Computed values

Formula  Symmetry  System  measured  Method  Remark  Work function [eV]
TaSi2  Fddd  (001) surface, 8.7 Å film  TaSi2 (P6222): work function = 4.71 eV (298 K)  DFT-PBEsol  -  4.6
Si3C2Ge  I-4m2  (100) surface, 9.8 Å film  -  DFT (LDA)  -  4.6
(100) AgCu2Sn surface  No. 59  slab thickness = 6.6 Å  -  PW91  -  4.4
(100) CoPdGe2 surface  No. 4  slab thickness = 9.5 Å  -  DFT-PBEsol  -  4.7
lithium vanadium oxyfluoride  -  thin film exposing the (100) face, ≈9-Å-thick layer, indices in the ordered crystal's lattice basis  -  DFT-PBEsol  -  3.0
(010) NiCuAl2 surface  No. 8  slab thickness = 7.3 Å  -  BLYP  -  3.7
(010) ordered Hf0.5Ti0.5Ge surface  No. 38  slab thickness = 3.8 Å  -  MS2  doubtful  4.2
(100) Ta3B2 surface  No. 127  slab thickness = 9.3 Å  -  DFT-r2SCAN  -  4.2
W3Mo2  Fmmm  (010) surface, 9.0 Å film  -  DFT-PBEsol  -  4.6
NbC  -  (0001) film, about 9 Å thick  -  DFT-PBE  -  3.5
(001) MnP-type nickel monogermanide surface  -  slab thickness = 8.6 Å  -  optB88-vdW  -  4.7
(0001) WPb2 surface  No. 180  slab thickness = 12.7 Å  -  DFT (LDA)  -  4.3